Simulation summary

compound  symmetry  case  method  remark  result
gaseous RhH(C2H4)(SiH3)Cp  -  -  ωB97X-D3(BJ)  -  dipole moment 2.69 D
rutile tin dioxide  -  iron dopant on a tin site (Fe_Sn), charge -1, spin 5/2, about D2h symmetry, nucleus: O with 3 Sn at 2.05 to 2.07 Å, 4.67 Å from the atom with the most spin, mean of 2 alike  PBEsol on HSE06 geometries  -  isotropic ¹⁷O hyperfine coupling a -2.92 MHz; axial ¹⁷O hyperfine coupling b (A∥ = a + 2b) -0.29 MHz; quadrupole coupling eQVzz/h of ¹⁷O 6.38 MHz; net spin on the atom (in its Voronoi cell) 0.010 electrons
non-crystalline Si3N4 with 4.3 surface NH2 and 4.3 surface NH per square nanometer  -  reaction [C4H7O2]* + HfCl4 → Cl* + [C4H7O2]HfCl3 at a full inhibitor layer of butanoic acid (bound by nPrCOOH + NH2* → C4H7O2* + NH3; 4.3 per nm²), lateral cell area: 1.16 nm²  r²SCAN+rVV10  not checked against measurements; its edge-sharing tetrahedra may be unusually reactive; one patch of a glass that a learned potential made; the slab has a lower form  reaction energy (from the separated reactants to the adsorbed products) 0.42 eV
amorphous In-Zn oxide (In:Zn = 1:1)  -  O atom (neighbours Zn at 2.00 Å (which has 4 O), Zn at 2.01 Å (4 O), In at 2.09 Å (5 O), In at 2.25 Å (6 O)), defect-free, quenched sample 4, 1 eV broadening, energy scale calibrated to ZnO's measured peak  LAK with a full core hole on r²SCAN geometries  such values missed their lab check; a learned potential made the glass  onset of the O K-edge absorption (where the cross-section reaches 0.25 Mb) 531.77 eV; centroid of the O K-edge absorption (over 528 to 548 eV) 538.30 eV; peak energy of the O K-edge absorption (1st of 2 peaks) 535.2 eV; peak energy of the O K-edge absorption (2nd of 2 peaks) 538.1 eV
amorphous GaZnO_x (Ga/Zn = 2/1)  -  Ga atom (bonded to 4 O; 3.51 Å from the defect) at interstitial H (charge -1; as H on metal; nearest metals Ga at 1.6 Å, Zn at 1.8 Å, Ga at 2.9 Å, Ga at 3.2 Å and Zn at 3.2 Å)  LAK on r²SCAN geometries  such values missed their lab check; a learned potential made the glass; usually not the lowest form at this charge; includes a lasting rearrangement of the glass  quadrupole coupling C_Q of ⁷¹Ga 11.7 MHz
gaseous SnBrI2  -  name: bromodiiodotin  binary-encounter-Bethe (BEB) theory on Hartree-Fock orbitals with an ωB97M-V threshold  not checked against measurements  electron-impact ionization rate coefficient (Maxwellian electrons, kT = 2 eV) 8.3e-16 m³/s; electron-impact ionization rate coefficient (Maxwellian electrons, kT = 3 eV) 6.2e-15 m³/s; electron-impact ionization rate coefficient (Maxwellian electrons, kT = 5 eV) 3.6e-14 m³/s; electron-impact ionization rate coefficient (Maxwellian electrons, kT = 10 eV) 1.6e-13 m³/s
monoclinic hafnia  #14  fluorine dopant on an oxygen site (F_O), charge 0, spin 1/2, on the O site with 3 Hf at a mean 2.08 Å, about C1 symmetry, nucleus: Hf with 6 O at 2.07 to 2.27 Å and 1 F at 2.21 Å, with the most spin  HSE06  hardly checked against measurements for such a metal; the orbital term is left out, and may be large; the isotropic part lacks core polarization  isotropic ¹⁷⁷Hf hyperfine coupling a -12.3 MHz; axial ¹⁷⁷Hf hyperfine coupling b (A∥ = a + 2b) 7.26 MHz
a-SiO2 (4.1 OH/nm²)  -  reaction O-H* + MoO2Cl2 → O-MoO2Cl* + HCl at a full inhibitor layer of bis(dimethylamino)dimethylsilane (bound by SiMe2(NMe2)2 + H* → SiC4H12N* + C2H7N; 2.1 per nm²), lateral cell area: 1.45 nm²  rev-vdW-DF2//r²SCAN+rVV10  not checked against measurements; one patch of a glass that a learned potential made; the slab has a lower form  transition-state energy (relative to the separated reactants) 0.18 eV; activation barrier (from the adsorbed state) 0.93 eV; reaction energy (from the separated reactants to the adsorbed products) -0.05 eV; reaction energy (from the separated reactants to the separated products) 0.15 eV
the gas-phase silylation ZrCl4 + SiHCl3 → Zr(SiCl3)Cl3 + HCl  -  -  transition-state theory with Eckart tunneling on PW6B95-D3(BJ)//ωB97X-D3(BJ)  not checked against measurements  log10 of the rate constant in cm³ molecule⁻¹ s⁻¹ (100 °C, high-pressure limit) -40.0; log10 of the rate constant in cm³ molecule⁻¹ s⁻¹ (200 °C, high-pressure limit) -34.6; log10 of the rate constant in cm³ molecule⁻¹ s⁻¹ (300 °C, high-pressure limit) -31.0; log10 of the rate constant in cm³ molecule⁻¹ s⁻¹ (400 °C, high-pressure limit) -28.5
F_O in amorphous In-Ga-Zn-O (In:Ga:Zn = 4:2:3)  -  Fermi level at the conduction band edge, reference states ½F2 and ½O2, oxygen site with original nearest neighbors Ga (1.85 Å) and In (2.09, 2.14 Å)  HSE06 (relaxed in HSE06)  a learned potential made the glass; not checked against measurements; one site in one model  formation energy (charge +1) -1.04 eV; formation energy (charge -1) 0.25 eV
H interstitial in 1:1:4 (In:Ga:Zn) amorphous In-Ga-Zn oxide  -  charge state q = +1, hydroxyl with r(O–Zn) = 2.04, 2.05 Å, r(O–In) = 2.14 Å and r(H···O) = 1.81 Å to the next O  r²SCAN  a learned potential made the glass; this method's wavenumbers just missed their lab check  harmonic O-H stretch wavenumber 3227 cm-1; O-H bond length 0.991 Å; Bader charge of H 0.62 e
gas-phase dissociative ionization e⁻ + Hdmap → (CH3)2NCH2C(CH3)OH⁺ (rearranged) + H + 2 e⁻  -  parent molecule: 1-dimethylamino-2-propanol  PBE0-D3(BJ)//ωB97X-D3(BJ)  -  thermochemical threshold energy at 0 K 8.66 eV
TaI3 adsorbed on Al-terminated Al3Ta(110)  -  -  r²SCAN+rVV10//rev-vdW-DF2  the same calculation in rev-vdW-DF2 missed its lab check on binding energies  harmonic free energy of adsorption at 10 Pa (200 °C) -3.00 eV; harmonic free energy of adsorption at 10 Pa (300 °C) -2.70 eV; harmonic free energy of adsorption at 10 Pa (400 °C) -2.41 eV
Ti_ad on free-standing ML h-BN  -  -  rev-vdW-DF2  such values missed their lab check  transition level above valence band (+2/+1) -1.64 eV; transition level relative to the vacuum level (+2/+1) -7.61 eV; transition level above valence band (+1/0) 1.60 eV; transition level relative to the vacuum level (+1/0) -4.37 eV
hydroxylated m-ZrO2(-111) surface (4.5 bridging OH/nm²)  -  HfCl4 adsorbed on a full inhibitor layer of acetylacetone (enol) (bound by Hacac + OH* → C5H7O2* + H2O; 3.0 per nm²), lateral cell area: 1.33 nm²  ωB97M-V//r²SCAN+rVV10  not checked against measurements; the adsorbed precursor has a lower state, perhaps behind a barrier  molecular adsorption energy (negative if bound) -0.42 eV
V_O complex with 2 N replacing 2 neighboring O, near the a-HfO2/a-In2O3 interface  -  d_int = 1.3 Å (in a-In2O3, from interface #1)  HISS  one site in one model; one charge is only metastable; the glass itself may hold the carrier; the same calculation in HSE06 missed its lab check  transition level above valence band of amorphous In2O3 (+2/+1) 3.09 eV